At the DFT-r2SCAN level, an O atom (bonded to 3 In at 2.01 to 2.13 Å) in indium zinc oxide (amorphous, 5 In per 1 Zn) (quenched structure 1, no defects) (remark: such values missed their lab check; a learned potential made the glass) shows a ¹⁷O QCC (C_Q) of 5.77 MHz and a η (EFG) of 0.55.
At the HSE06 on r²SCAN geometries level, an O atom (bonded to 2 In, 1 Ga and 1 Zn; 3.17 Å from the defect) at an O vacancy holding one H (charge +1; as H on metal; the missing O was bonded to 2 In and 2 Zn; nearest metals In at 1.9 Å, Zn at 2.5 Å, In at 2.6 Å, Zn at 3.0 Å and Zn at 3.4 Å) in non-crystalline In–Ga–Zn oxide with [In]:[Ga]:[Zn] = 1:1:2 (remark: such values missed their lab check; a learned potential made the glass) shows a ¹⁷O QCC (C_Q) of 4.22 MHz.
According to HSE06 on r²SCAN geometries, an O atom (bonded to 2 Ga and 1 Zn; 3.51 Å from the defect) at interstitial H (charge -1; as a hydroxyl; nearest metals Ga at 2.3 Å, Zn at 2.5 Å, Ga at 2.8 Å, Zn at 2.8 Å and Ga at 2.9 Å) in non-crystalline In–Ga–Zn oxide with [In]:[Ga]:[Zn] = 1:3:2 (remark: such values missed their lab check; a learned potential made the glass; metals trap two of the electrons, and in HSE06 such forms are almost never as stable as charge +1) has a ¹⁷O QCC (C_Q) of 5.82 MHz.
At the LAK on r²SCAN geometries level, an O atom (bonded to 3 In at 2.06 to 2.09 Å) in amorphous phase of InGaZnO4 (3 K/ps quench) (quenched structure 2, no defects) (remark: such values missed their lab check; a learned potential made the glass) shows a ¹⁷O QCC (C_Q) of 4.00 MHz.